Simulation summary

1. gaseous TiF2, name: titanium difluoride: ωB97M-V//ωB97X-D3(BJ) 2S+1 (ground state) 3
2. a-InGaZnO4 (cooling rate 3 K/ps), Ga atom (bonded to 4 O at 1.84 to 1.87 Å), defect-free quenched configuration #4: r²SCAN with semicore states (remark: such values missed their lab check; a learned potential made the glass) ⁷¹Ga C_Q 18.4 MHz
3. gaseous LaCl2(NH3), name: amminedichlorolanthanum: ωB97M-V//ωB97X-D3(BJ) (remark: not checked against measurements) EA_adiab 0.88 eV
4. Ta5N6 (#193), after r2SCAN structural relaxation: HSE06 + Boltzmann transport with a constant mean free path (remark: not checked against measurements) [ρ(B) − ρ(0)]/ρ(0) (orbital, B ⊥ J, mean of three axes, Bλ = 100 T nm) 2.2 %, [ρ(B) − ρ(0)]/ρ(0) (orbital, B ⊥ J, mean of three axes, Bλ = 1000 T nm) 38 %, longitudinal orbital MR ratio [ρ(B) − ρ(0)]/ρ(0) at Bℓ = 100 T nm, three-axis mean 0.99 %, longitudinal orbital MR ratio [ρ(B) − ρ(0)]/ρ(0) at Bℓ = 1000 T nm, three-axis mean 17 %
5. Ni_6 cluster supported on a MoSe2 monolayer, lowest-energy structure found, unreacted with the surface: PBEsol (remark: the same calculation in r2SCAN+rVV10 missed its lab check; rests on an intact structure that is metastable against reacting with the surface) detachment energy of one atom to an isolated adatom 0.13 eV, E_frag (4 + 2 atoms, fragments adsorbed) 0.26 eV, E_frag (3 + 3 atoms, fragments adsorbed) 0.17 eV
6. gas-phase reaction Hf(NMe2)(OH)3 → Hf(OH)3 + NMe2: a collision-limit estimate on CCSD(T)//PBE0-D3(BJ) (remark: not checked against measurements) log₁₀ of the upper-bound high-pressure-limit rate coefficient in s⁻¹ at 200 °C -23.4, log₁₀ of the upper-bound high-pressure-limit rate coefficient in s⁻¹ at 300 °C -16.1, log₁₀ of the upper-bound high-pressure-limit rate coefficient in s⁻¹ at 400 °C -11.0
7. dihafnium silicide (#140), chlorine replacing silicon: PBEsol (remark: not checked against measurements) ΔEf relative to the most stable Cl site (Hf-rich limit set by E_f = 0 for a native defect) 0.00 eV, ΔEf relative to the most stable Cl site (Si-rich limit set by E_f = 0 for a native defect) 0.83 eV, formation energy relative to the most stable Cl site, at the midpoint of the chemical potential range 0.00 eV
8. zircon-type hafnium silicate, silicon-on-hafnium antisite defect, charge +1, spin 1/2, about C1 symmetry, nucleus: Hf with 8 O at 2.06 to 2.52 Å, 2.15 Å from the atom with the most spin: DD-PBE0 on HSE06 geometries (remark: a lower, rearranged state exists) spin density integrated over the atom's Voronoi cell -0.010 electrons
9. the gas-phase dissociation ZrClBr3 → ZrBr3 + Cl: r²SCAN-D4//ωB97X-D3(BJ) (remark: not checked against measurements) bond dissociation energy at 0 K 4.93 eV
10. nickel monoaluminide (#221), [011]-oriented step edge on the aluminum-terminated (100) face, unreconstructed, one layer high, from the vicinal (2 -1 1) surface with terraces 4.0 Å wide, third lowest-energy edge termination in PBEsol at midway chemical potentials, whose least coordinated atom is Al with 4 neighbours, with 1 more Al atom per period than the crystal and its terraces would have: r²SCAN+rVV10 on rescaled PBEsol geometries (remark: such dipoles came out smaller than the few measured ones) step-edge dipole p_step per unit cell along the step (positive if the work function drops) -0.250 D
11. 5-layer stack of BN in Ab Bc Cb Ba Ac stacking, stacking listed bottom to top, anions in uppercase: optB86b-vdW (remark: not checked against measurements) ΔV (electrostatic potential averaged over atomic sites, layer 2 − layer 1, counted from the bottom) 161.1 mV, ΔV (electrostatic potential averaged over atomic sites, layer 3 − layer 2, counted from the bottom) 8.0 mV, ΔV (electrostatic potential averaged over atomic sites, layer 4 − layer 3, counted from the bottom) 141.6 mV, ΔV (electrostatic potential averaged over atomic sites, layer 5 − layer 4, counted from the bottom) 117.9 mV
12. surface-bound Al(CH3) on the (0001) facet of ruthenium, surface cell area 1.02 nm²: r²SCAN+rVV10//rev-vdW-DF2 (remark: not checked against measurements; at best metastable in rev-vdW-DF2; a forced packing, past saturation) average formation energy per adsorbate with respect to solid Al, CH4 gas and H2 gas, 12.8 adsorbates/nm² -0.19 eV, average formation energy per adsorbate with respect to solid Al, CH4 gas and H2 gas, 13.8 adsorbates/nm² 0.31 eV